DFT results

When HCl on GaN(0001) terminated by a 3:1 mix of OH and H₂O on the top Ga atoms (coverage 0.95 per nm², reacted: split into Cl (unbound) and H (on O), 1 Cl-H bond opened) is calculated with ωB97M-V//r2SCAN+rVV10 (remark: not checked against measurements; the slab has an unscreened polarization field; the surface is metastable, as it has a lower form; other products may be lower), the energy of reactive adsorption from the gas phase, negative for exothermic adsorption is -0.78 eV.
When SiMe3Cl adsorbed on hydroxylated hexagonal La2O3(0001), with 10.0 OH per nm² (coverage 0.83 per nm², reacted: split into SiC3H9 (on O) and Cl (on La), 1 Si-Cl bond opened) is calculated with rev-vdW-DF2//r2SCAN+rVV10 (remark: not checked against measurements; one of several forms of this termination; the surface is metastable, as it has a lower form; other products may be lower), the energy of reactive adsorption from the gas phase, negative for exothermic adsorption is -2.13 eV.
We ran vdW-DF2 on MeOH adsorbed on bare TiN(111), ending in Ti (coverage 1.08 per nm², reacted: split into CH3 (on Ti) and OH (on Ti), 1 C-O bond opened) (remark: the same calculation in r2SCAN+rVV10 missed its lab check; other products may be lower) and found that its energy of reactive adsorption from the gas phase, negative for exothermic adsorption is -4.54 eV.
When HCl on fluorinated bixbyite In₂O₃(111) (10.1 F/nm²) (coverage 0.56 per nm², reacted: split into Cl (on In) and H (on F), 1 Cl-H bond opened) is calculated with r2SCAN+rVV10 (remark: not checked against measurements; one of several forms of this termination; other products may be lower), the energy of reactive adsorption from the gas phase, negative for exothermic adsorption is -1.17 eV.